At the HISS level, S_F in a sheet of AcFBrI (1 in 9) (remark: doubtful) shows an electron affinity χ of 5.45 eV.

At the DFT (r2SCAN) level, a (100)-oriented orthorhombic ScTaCo2Bi2 surface in Pmn21 (8.6 Å film) shows an electron affinity χ of 3.91 eV.

According to DFT (r2SCAN), a (001)-oriented triclinic Mg2CuAs2O8 surface in P-1 (6.2 Å film) has an electron affinity χ of 5.92 eV.

At the SOGGA level, a sheet of ScBiTe3 in R3m (2 layers) (remark: doubtful) shows an electron affinity χ of 5.40 eV.

At the rMS-RPBEl level, the (010) surface of Ca2CoTeO6 in P21/c (8.4 Å film) shows an electron affinity χ of 4.31 eV.

According to rVV10, a freestanding sheet of monoclinic Mo2Se3Te in C2/m (2 layers) has an electron affinity χ of 3.89 eV.

At the HISS level, a sheet of SnAu2F8 in P-1 (1 layer) shows an electron affinity χ of 6.88 eV.

According to HSEsol, a (11-20)-oriented trigonal GaPbIO6 surface in P312 (10.3 Å film) has an electron affinity χ of 4.58 eV.

At the vdW-DF2 level, a freestanding sheet of rhombohedral Li2HfCl6 in R-3 (3 layers) shows an electron affinity χ of 4.19 eV.

According to rev-vdW-DF2, a freestanding sheet of monoclinic HfPtS4 in C2/m (1 layer) has an electron affinity χ of 5.04 eV.

According to r2SCAN+SOC, a (001)-oriented cubic ZrS2 surface in Fd-3m (10.3 Å film) has an electron affinity χ of 5.16 eV.

At the sX-LDA level, a (100) film of InAl2P2As (about 8 Å thick (on the ordered crystal's own axes), with Sb for the outermost As) shows an electron affinity χ of 4.30 eV.

According to r2SCAN+rVV10, the (100) surface of CaMgGe in Pnma (18.5 Å film) has an electron affinity χ of 1.88 eV.

According to hybrid DFT (HSE06), the (11-20) surface of Ga3B2P3Sb2 in R3m (3.8 Å film) has an electron affinity χ of 3.74 eV.

According to hybrid DFT (HSE06), a (11-20)-oriented trigonal KNaTeBr6 surface in P312 (7.3 Å film) has an electron affinity χ of 4.17 eV.

At the r2SCAN+D4 level, a (11-20)-oriented hexagonal NaLiO2 surface in P63/mmc (6.6 Å film) shows an electron affinity χ of 1.45 eV.

According to hybrid DFT (HSE06), the (010) surface of Ag2HgGeSeTe3 in Cm (13.3 Å film) has an electron affinity χ of 4.65 eV.

According to HSE12s, the (001) surface of Sn2GeSi in P21/m (7.0 Å film, hydrogen-capped) has an electron affinity χ of 3.67 eV.

According to DFT (r2SCAN), a (010)-oriented orthorhombic ScAuSnS2Se surface in Cmcm (21.0 Å film) has an electron affinity χ of 3.97 eV.

According to HSE12s, the (010) surface of Bi3AsSe3 in P21/m (4.2 Å film) has an electron affinity χ of 4.27 eV.

According to DFT (PBEsol), a (001)-oriented tetragonal GeSiO4 surface in P-421m (11.2 Å film) has an electron affinity χ of 5.37 eV.

According to PBEsol+SOC, a (110)-oriented orthorhombic BaAg2SiSe2Te2 surface in Fmm2 (3.6 Å film) has an electron affinity χ of 3.54 eV.

According to r2SCAN+rVV10, a freestanding sheet of NiBi2F8 has an electron affinity χ of 5.00 eV.

At the HSE12s level, a (110)-oriented cubic Rb2MgCdF6 surface in Fm-3m (9.0 Å film) shows an electron affinity χ of 3.49 eV.

At the DFT-LDA level, a freestanding sheet of triclinic Si2Te2I in P-1 (1 layer) shows an electron affinity χ of 3.75 eV.

At the DFT (r2SCAN) level, a substitutional vanadium impurity at the Mo site (next to 4 S and 2 Te) in a sheet of Mo2S3Te (1 in 12) (remark: doubtful) shows an electron affinity χ of 5.91 eV.

According to DFT-LDA, a (010)-oriented orthorhombic Ag3BrI2 surface in Imm2 (20.2 Å film) has an electron affinity χ of 4.63 eV.

At the HSEsol+SOC level, a (010)-oriented orthorhombic Cs2PdTe2 surface in Immm (12.3 Å film) shows an electron affinity χ of 3.37 eV.

At the DFT (r2SCAN) level, a sheet of Sb2S2Te in R3m (1 layer) (remark: doubtful) shows an electron affinity χ of 3.97 eV.

At the hybrid DFT (HSE06) level, the (100) surface of Ag2TlAsS4 in I222 (10.0 Å film) shows an electron affinity χ of 3.75 eV.

According to hybrid DFT (HSE06), a (010)-oriented monoclinic Cd4ZnTe5 surface in Cm (4.5 Å film) has an electron affinity χ of 3.07 eV.

At the DFT-LDA level, a (110) slab of KNa2P (about 8 Å thick (on the ordered crystal's own axes), with Li for the outermost Na) shows an electron affinity χ of 2.62 eV.